Simulation summary

[PET-MAD-S 1.6 (machine-learned potential)] MoIr4Rh2Ga [P4/mmm]: Voigt–Reuss–Hill shear modulus = 149.2 GPa, Young's modulus (Voigt–Reuss–Hill average) = 378.4 GPa, elastic stiffness c11 = 513.4 GPa, elastic stiffness c12 = 96.17 GPa, elastic stiffness c13 = 195.9 GPa, elastic stiffness c33 = 443.3 GPa
[r²SCAN] MgMn₆Sn₆ [No. 191], tin-site silicon (Si_{Sn}) (site 1 of 3), 16.7% Si (remark: doubtful): net magnetic moment of the simulation cell (spin only) = 14.83 μ_B
[LDA] ScAgTe₂ [No. 113], (001) facet, 9.1 Å film: IP = 5.52 eV
[GGA-PBEsol] Y₃In₄ [No. 148], neutral yttrium vacancy (V_{Y}), 28-atom cell: electronic density of states near the Fermi level (within about 0.4 eV) = 0.615 states/eV per atom
[HSE] HfZrTa₂Ge₂ [No. 107], neutral zirconium vacancy (V_{Zr}), 30-atom cell, from the pure elements (remark: doubtful: it includes the strain energy of another functional's geometry): energy of formation = 4.95 eV
[r2SCAN+SOC] VW4CN4 [P3m1], P substituting for N (site 4 of 4), 1 in 16 (remark: doubtful: it includes the strain energy of another functional's geometry): energy of substitution = 1.44 eV
[GGA-PBEsol] Au₁₄AgAl [No. 123], neutral gold vacancy (V_{Au}) (site 1 of 5), 32-atom cell, from the pure elements: energy of formation = 0.64 eV
[HSE] CdZnS₂ [No. 8], (010) facet, 7.9 Å film: calculated direct band gap = 3.014 eV
[OFR2] CaV₂B₆ [No. 71]: heat of formation = -0.60 eV per atom
[GGA-PBEsol] Na₂CuF₄ [No. 14], (010) facet, 13.8 Å film: IP = 5.31 eV
[r²SCAN] MgCd₂Zn₃Se₆ [No. 8], cadmium-site gold (Au_{Cd}) (site 2 of 2), 1 in 6: energy of substitution = 2.44 eV
[r2SCAN+rVV10] HfTa₅Mo₄ [No. 123], (110) facet, 9.1 Å film: electronic density of states near the Fermi level (within about 0.2 eV) = 0.769 states/eV per atom
[r²SCAN] Au₆AgSn₅ [No. 6], neutral tin vacancy (V_{Sn}) (site 5 of 5), 24-atom cell: mean outward displacement of first-shell atoms from the defect site = 0.026 angstrom, maximum host-atom displacement Δr_max = 0.194 angstrom
[r²SCAN] B₄PAsSb₂ [No. 160], (11-20) facet, 8.7 Å film: mean nearest-neighbour distance = 2.052 angstrom, slab thickness between the outermost nuclei = 7.775 angstrom, minimum interatomic distance = 1.892 angstrom
[TASK] ScPdNiGa [F-43m], Ta substituting for Sc, 1 in 8: electronic density of states near the Fermi level (within about 0.4 eV) = 0.525 states/eV per atom
[HSE] Ba₄Na₄Se₃SF₄ [No. 107]: calculated density = 4.282 g cm⁻³, mean nearest-neighbour distance = 2.734 angstrom, length of lattice vector a = 6.219 angstrom, lattice parameter c = 19.77 angstrom, average distance from Se to its 4 nearest neighbors = 2.873 angstrom, average distance from S to its 4 nearest neighbors = 2.783 angstrom
[SCAN+rVV10] 1T-hafnium ditelluride [No. 164]: electronic density of states near the Fermi level (within about 0.4 eV) = 0.220 states/eV per atom
[r²SCAN] HfNb3C4 [Cmmm], Ti substituting for Nb (site 1 of 2), 1 in 12: length of lattice vector a = 6.379 angstrom, b-axis lattice constant = 9.019 angstrom, lattice parameter c = 3.187 angstrom, average of the 6 shortest interatomic distances from the doping site = 2.213 angstrom, change in cell volume per atom = -0.551 %
[DD-r2SCANH] In₂Ga₂P₃As [No. 8], indium-site lead (Pb_{In}) (next to 4 P), 1 in 8 (remark: doubtful: a missing or small moment may come from starting with too little spin, or none): net magnetic moment of the simulation cell (spin only) = 0.000 μ_B, maximum site-projected spin moment = 0.000 μ_B
[HSE] Zr4InC2S [P-6m2], (11-20) surface, 5.0 Å film: electronic density of states near the Fermi level (within about 0.2 eV) = 0.517 states/eV per atom
[HSE] V₂W₂CN₃ [No. 42], neutral vanadium vacancy (Vac_{V}), 24-atom cell: electronic density of states near the Fermi level (within about 0.4 eV) = 0.150 states/eV per atom
[r²SCAN] Hf₂ZnN [No. 166], (11-20) facet, 4.8 Å film: workfunction = 3.70 eV
[GGA-PBEsol] Mg₃Pt₇, thin film exposing the (100) face, about 14 Å thick ({110} on the underlying cubic axes), with In for the outermost Mg: workfunction = 4.56 eV
[r2SCAN+D3(BJ)] O1-nickel dioxide [No. 164], nickel-site beryllium (Be_{Ni}), 1 in 9: net magnetic moment of the simulation cell (spin only) = 2 μ_B, maximum site-projected spin moment = 0.290 μ_B